Simulation summary

| crystal | symmetry | case | functional | remark | result |
|---|---|---|---|---|---|
| CoPdGe2Si2 | R3m | (11-20) surface, 4.0 Å film | r²SCAN+rVV10 | - | surface energy per unit area 1.31 J m⁻² |
| hexagonal Ti4AlC2S | P-6m2 | neutral Ti vacancy (site 1 of 2), 32-atom simulation cell | HSE | - | near-Fermi-level density of states (DOS, window half-width ≈ 0.4 eV) 0.286 states/eV per atom |
| hexagonal W4Mo3C7 | P-6m2 | Hf substituting for W (site 2 of 2), 8.33% Hf-doped | r²SCAN | - | near-Fermi-level density of states (DOS, window half-width ≈ 0.4 eV) 0.229 states/eV per atom |
| Co5Pt3Ge4 | Pm | - | PET-OMat-S (machine-learned potential) | - | bulk modulus 174 GPa |
| trigonal La6RhCo2(11-20) | P-31m | d_slab = 13.9 Å | PET-OMat-S (machine-learned potential) | - | surface energy per unit area 0.66 J m⁻² |
| Ta3Ru4Al | P4/mmm | Zn substituting for Al, 1 in 4 | r²SCAN | - | cell parameter a 3.083 Å; lattice parameter c 12.77 Å; average of the 8 shortest interatomic distances from the doping site 2.664 Å; volume change per atom -0.053 % |
| monoclinic BaInGa2Ge | C2 | - | HISS+SOC | - | calculated energy gap 0.00 eV |
| In8PAs3Sb4 | Pm | neutral Sb vacancy (site 4 of 4), 32-atom cell | GGA-PBEsol | doubtful | total spin moment ms of the cell 0.388 μ_B; largest local magnetic moment (spin contribution) 0.033 μ_B |